DFT results

AlCdAgTe3 (Cm, monoclinic) by strained cells' levels (r2SCAN, without spin-orbit coupling) → electron deformation potential 5.2 eV